DFT results

| crystal | symmetry | case | method | remark | result |
|---|---|---|---|---|---|
| In-Zn-O in the amorphous phase (In:Zn at. ratio 1:3) | - | O atom (bonded to 1 In and 3 Zn at 1.91 to 2.15 Å), melt-quench model no. 1, without defects | HSE06 on r2SCAN geometries | such values missed their lab check; a learned potential made the glass | C_Q (e²qQ/h) of ¹⁷O 2.85 MHz |
| Si0.5Ge0.5(100)-(2×1), with one H on each dimer atom | - | etch step (*Ge)(*GeH)(*Si)SiH + H(g) → (*GeH)(*Si)SiH2 + *Ge• (H• breaking the Si-Ge back bond, from the Si side), at a site with one Si that starts bonded to H at 1.49, Si at 2.36, Ge at 2.40 and Ge at 2.45 Å, whose 2.40 Å bond breaks, 1.22 nm² cell | r2SCAN+rVV10 | its k-points omit Γ, so the gap may be too wide; one random arrangement of the alloy | E_HOMO (slab, before reaction, vs. vacuum) -5.06 eV; vacuum-referenced lowest unoccupied eigenvalue of the slab prior to the step -3.38 eV |
| ZrO2:Cd (3.12 cat%) in the monoclinic P21/c phase with compensating V_O on 1.56% of sites | - | cell and ions relaxed to zero stress, single Zr31CdO63 SQS cell | r2SCAN | - | orientationally averaged static dielectric constant, clamped cell 19.9; lowest eigenvalue of the clamped static dielectric tensor 16.6; intermediate principal static dielectric constant (strain-clamped) 21.0; maximum principal static dielectric constant, strain-clamped 22.2 |
| diamond-cubic germanium | Fd-3m, cubic | defect pair of a lattice vacancy and substitutional boron, at the measured lattice, charge 0, spin 1/2, about Cs symmetry, nucleus: Ge with 4 Ge at 2.45 to 2.48 Å, 5.95 Å from the atom with the most spin, mean of 2 alike | DD-PBE0 on HSE06 geometries | sensitive to the k-mesh; rough, as it's sensitive to the k-mesh; the isotropic part lacks core polarization | isotropic ⁷³Ge hyperfine constant -17.2 MHz; ⁷³Ge anisotropic hf coupling A_aniso (A∥ = A_iso + 2A_aniso) -1.21 MHz |
| gaseous Ir(C2H4)2 | - | name: bis(ethylene)iridium | ωB97M-V//ωB97X-D3(BJ) | a ground state's spin is unsure; the ion may have a lower form | positive-ion energy change on relaxing from the neutral's geometry -0.17 eV |
| amorphous TiO2 with 4.1 OH/nm² | - | tetrakis(tert-butoxo)hafnium adsorbed, 1.46 nm² surface unit cell | rev-vdW-DF2//r2SCAN+rVV10 | not checked against measurements; crowded by its periodic images; one patch of a glass that a learned potential made | adsorption energy for molecular (undissociated) adsorption, negative if favourable -2.01 eV |
| protonolysis reaction MoO2Br2(g) + H2O2(g) → MoO2(OOH)Br(g) + HBr(g) | - | - | r2SCAN-D4//ωB97X-D3(BJ) | the same calculation in ωB97M-V missed its lab check on activation energies | H(TS) − H(separated reactants) at 298 K on the singlet (S = 0) surface 20.8 kJ mol⁻¹ |
| amorphous SiO2 with a surface OH density of 4.1 nm⁻² | - | etch step (*O)SiF3 + COF2(g) → *OCOF + SiF4(g) (COF2 breaking the last Si-O back bond; once the site has reacted with 2 HF), Si site with initial Si-F bond lengths of 1.56, 1.57 and 1.57 Å and Si-O of 1.60 Å, cleavage of the 1.60 Å bond, 1.45 nm² surface cell | rev-vdW-DF2//r2SCAN+rVV10 | not checked against measurements; a better way to the gas may need less; one patch of a glass that a learned potential made; one site of one small amorphous model; the surface is metastable, as it has a lower form | desorption energy of the gas-phase product 0.24 eV |
| W-terminated WC-type WC(0001) / fcc Cu(111) junction | - | bottom-up sequence, lattice matching 3:4 (surface cells), largest strain 0.1%, in-plane rotation of close-packed rows 30° per successive crystal | PBEsol + Landauer transport | the same calculation in r2SCAN missed its lab check on sharp joins of pure metals; an idealized interface | resistance–area product (RA) 12.8 fΩ m²; mean electron reflectivity (incidence from the lower WC) 73.0 %; mean electron reflection probability for incidence from the upper Cu 94.1 %; G/A (Landauer) 0.06540 ×10¹⁵ S/m² |
| gas-phase reaction V(SiH3)Cl3 → VCl3 + SiH3 | - | - | PBE0-D3(BJ) | not checked against measurements | BDE at 298 K 131.8 kJ mol⁻¹; reaction entropy ΔSr (298 K, 1 bar) 150 J/(mol K) |
| diamond (carbon) | - | substitutional iridium, charge -1, atom: Ir with 13 C at 1.84 to 2.58 Å, part of the defect | HSE06 ΔSCF on r2SCAN geometries | such values missed their lab check, which had only other elements; the frozen core may make Ir's shifts too large | Ir 4f core-level binding energy shift relative to substitutional Ir on the C site in charge state +1 -3.62 eV |
| Ca2Ni12As7 | P-6 | r2SCAN structure | r2SCAN + Boltzmann transport with a constant relaxation time | this method missed its lab check on Hall coefficients for a constant mean free path; the mean Hall coefficient's sign depends on the scattering that is assumed; so anisotropic that a polycrystal's value can lie far from the mean | ordinary RH at 295 K (H ∥ a, low-field limit, negative if electron-like) 2.08 ×10⁻¹⁰ m³/C; initial slope dρ_H/dB of the ordinary Hall resistivity at 295 K for B ∥ c (negative if electron-like) -3.64 ×10⁻¹⁰ m³/C; direction-averaged ordinary low-field Hall coefficient RH at 295 K (negative for electrons) 0.175 ×10⁻¹⁰ m³/C |
| amorphous In-Ga-Zn oxide (In:Ga:Zn = 3:1:2) | - | In atom (bonded to 6 O; to 5 O without the defect; 2.96 Å from the defect) at interstitial H (charge -1; as a hydroxyl; nearest metals In at 2.6 Å, In at 2.7 Å, In at 3.0 Å, In at 3.0 Å and In at 3.1 Å) | HSE06 on r2SCAN geometries | such values missed their lab check, which had only other elements; a learned potential made the glass; the structure isn't a minimum in HSE06; it may ionize in a larger cell; metals trap two of the electrons, and in HSE06 such forms are almost never as stable as charge +1; includes a lasting rearrangement of the glass | ¹¹⁵In quadrupolar coupling constant C_Q 125 MHz |
| anatase TiO2 with 1 Ti replaced by Zr in a supercell of 8 formula units | - | (101) epitaxial film at a biaxial misfit strain of 0%, P-42m phase | r2SCAN+rVV10 | not checked against measurements | effective co-ordination number of zirconium 5.9; maximum displacement of zirconium atoms from their ideal sites 0.00 angstrom; maximum displacement of oxygen atoms from their ideal sites 0.12 angstrom |
| reaction CHF2Cl(g) + e⁻ → CHF2(g) + Cl⁻(g) | - | - | r2SCAN-D4//ωB97X-D3(BJ) | not checked against measurements | minimum energy thermochemically required for the reaction at 0 K -0.02 eV |
| amorphous In-Ga-Zn-O (In:Ga:Zn = 2:1:3) | - | O atom (bonded to 1 In and 3 Zn; 2.98 Å from the defect) at interstitial H (charge -1; as a hydroxyl; nearest metals Zn at 2.4 Å, Zn at 2.6 Å, In at 2.7 Å, In at 2.7 Å and Zn at 2.8 Å) | HSE06 on r2SCAN geometries | such values missed their lab check; a learned potential made the glass; it may ionize in a larger cell; metals trap two of the electrons, and in HSE06 such forms are almost never as stable as charge +1; includes a lasting rearrangement of the glass | C_Q (e²qQ/h) of ¹⁷O 2.82 MHz |
| gas-phase dissociation SiCl2(OEt)⁺ → SiCl(OEt)⁺ + Cl | - | - | ωB97M-V//ωB97X-D3(BJ) | not checked against measurements | 0 K dissociation energy 4.55 eV |
| tetragonal ScSn2 | I4_1/amd, tetragonal | r2SCAN lattice parameters and atomic positions | LAK | - | ballistic-limit conductance per cross-sectional area, current crossing the (001) plane 0.286 ×10¹⁵ S/m²; ballistic-limit conductance per cross-sectional area, current crossing the (100) plane 0.508 ×10¹⁵ S/m²; ballistic-limit conductance per cross-sectional area, current crossing the (110) plane 0.493 ×10¹⁵ S/m²; ballistic-limit conductance per cross-sectional area, current crossing the (101) plane 0.506 ×10¹⁵ S/m²; ballistic-limit conductance per cross-sectional area, current crossing the (111) plane 0.492 ×10¹⁵ S/m² |
| gas-phase negative ion formation via e⁻ + YF2 → YF⁻ + F | - | - | CCSD(T)//ωB97X-D3(BJ) | not checked against measurements | minimum energy thermochemically required for the reaction at 0 K 5.93 eV |
| cubic iridium (Ir) | Fm-3m, cubic | step along [010] on the (100) surface, unreconstructed, monatomic step, from vicinal (501), terrace width 9.6 Å | LDA on rescaled PBEsol geometries | the same calculation in r2SCAN+rVV10 missed its lab check | step formation energy E_step per unit cell along the step 560 meV; step line energy 146.4 meV/Å |
| gas-phase ligand exchange between RhH(CO)4 and AlCl3 to form RhCl(CO)4 and AlHCl2 | - | - | collision-limit rate theory on r2SCAN-D4//ωB97X-D3(BJ) | not checked against measurements; no saddle was found, and the real rate may be far lower | decadic logarithm of an upper limit on the reaction rate constant in cm³ per molecule per second at 100 °C in the high-pressure limit -29.9; decadic logarithm of an upper limit on the reaction rate constant in cm³ per molecule per second at 200 °C in the high-pressure limit -25.5; decadic logarithm of an upper limit on the reaction rate constant in cm³ per molecule per second at 300 °C in the high-pressure limit -22.6; decadic logarithm of an upper limit on the reaction rate constant in cm³ per molecule per second at 400 °C in the high-pressure limit -20.5 |
| a regular Al-O bond near the interface of amorphous Al2O3 on amorphous InGa3Zn2O8 | - | 0.8 Å into the amorphous Al2O3 from interface 2, total charge 0, reaction: Al-O + H2 → Al-H + H-O | HISS | one path at one site in one model; not checked against measurements | forward activation energy 0.41 eV; Ea,rev 0.22 eV; energy change of the reaction (products minus reactants) 0.19 eV |
| Si(100)-2×1 surface saturated with H–Si–Si–NH2 dimers, all oriented the same way within a row | - | surface Si atom (bonded to H and 2 Si, and to C of the adsorbate; 1.6 Å below the adsorbate-free surface's top heavy atom) beside reacted acetic acid (inserted into a surface Si-Si bond), surface coverage 0.85 nm⁻² | HSE06 ΔSCF on r2SCAN+rVV10 geometries | other products may be lower | EB(Si 2p3/2) (adsorbate-free surface E_vac = 0, calibrated to one experimental line) 103.88 eV; EB(Si 2p3/2) − EB(substrate Si 2p3/2) 0.52 eV |
| amorphous InGaZnO4 (cooled at 3 K/ps) | - | In atom (with a share of the trapped electrons; neighbours O at 2.12, 2.23, 2.25 and 2.41 Å; nearest metal Zn at 2.58 Å; 1.67 Å from the defect) at an O vacancy (charge 0; the missing O was bonded to 1 In, 1 Ga and 1 Zn; nearest metals In at 1.7 Å, Zn at 2.0 Å, Ga at 2.1 Å, Zn at 2.8 Å and Ga at 3.1 Å) | HSE06 on r2SCAN geometries | such values missed their lab check, which had only other elements; a learned potential made the glass; it may ionize in a larger cell; the sign means little, as η is near 1 | ¹¹⁵In quadrupolar coupling constant C_Q -359 MHz; quadrupolar asymmetry parameter ηQ 0.93 |
| gas-phase OH⁺ formation via e⁻ + HONO → NO + OH⁺ + 2e⁻ | - | parent molecule: nitrous acid | CCSD(T)//ωB97X-D3(BJ) | - | minimum energy thermochemically required for the reaction at 0 K 14.93 eV |
| (0001) face of beta-Si3N4 carrying 6.0 NH2 sites and 6.0 NH sites per nm² | - | loss peak (mostly the N-H stretch of hydrogen-bonded NH2 bonded to two Si) in the infrared difference spectrum (after less before, reacting groups only, field normal to the surface, 20 cm-1 line width) of the step N-MoF5* + NH3 → N-MoF4(NH2)* + HF (earlier: MoF6 binds at N-H and loses F as HF; one surface proton had also moved), 1.5 nm² supercell | r2SCAN+rVV10 | not checked against measurements; the product may have lower forms | equivalent single-line IR intensity of the bleach (peak-height basis, per cell) 150 km/mol |
| gaseous B(OH2)⁻ | - | singlet, in loosely held pieces, anion of: aquaboron | ωB97X-D3(BJ) | - | E_ZPE 0.459 eV |
| solid Ta2Br10 | - | molecular crystal, space group C2/m, 3 formula units per primitive cell | r2SCAN-D4//rev-vdW-DF2 | the same calculation in rev-vdW-DF2 missed its lab check on differences between like compounds; melting and decomposition are ignored | decimal logarithm of the saturated vapour pressure in Pa at 25 °C 1.7; decimal logarithm of the saturated vapour pressure in Pa at 75 °C 3.7; decimal logarithm of the saturated vapour pressure in Pa at 125 °C 5.1; decimal logarithm of the saturated vapour pressure in Pa at 175 °C 6.2; sublimation point at 1 Torr 307 K |
| N on O's site in a stack of monoclinic HfO2(010) between TiN(001) electrodes with 3.7 more O per nm² | - | 2.1 Å from the electrode's outer plane at interface 1, at a site bonded to 2 Hf + 1 Ti, 9.4×10¹³ per cm² | LAK | one site in one model; only its sign was checked against measurements | electron barrier shift (positive for an increase in effective work function) 0.10 eV |
| amorphous In-Ga-Zn-O (In:Ga:Zn = 1:3:6) | - | Ga atom (bonded to 4 O; 2.53 Å from the defect) at interstitial H (charge -1; as H on metal; nearest metals Ga at 1.6 Å, Zn at 1.9 Å, Ga at 2.5 Å, Zn at 3.2 Å and Zn at 3.5 Å) | HSE06 on r2SCAN geometries | such values missed their lab check; a learned potential made the glass; usually not the lowest form at this charge | ⁷¹Ga quadrupolar coupling constant C_Q 13.0 MHz |
| the gas-phase reaction SiMe3Cl + NH3 → SiMe3(NH2) + HCl | - | - | ωB97M(2)//PBE0-D3(BJ) | - | ΔH_298K for the reaction 56.4 kJ mol⁻¹ |
| gas-phase silylation Ru(dmpd)2 + SiH4 → Ru(SiH3)(dmpd) + Hdmpd | - | Hdmpd: 2,4-dimethyl-1,3-pentadiene, dmpd: 2,4-dimethylpentadienyl | ωB97M-V//ωB97X-D3(BJ) | not checked against measurements | 298 K reaction enthalpy 193.0 kJ mol⁻¹; ΔrG(100 °C, 1 bar) 154.0 kJ mol⁻¹; ΔrG(200 °C, 1 bar) 144.2 kJ mol⁻¹; ΔrG(300 °C, 1 bar) 134.6 kJ mol⁻¹; ΔrG(400 °C, 1 bar) 125.1 kJ mol⁻¹ |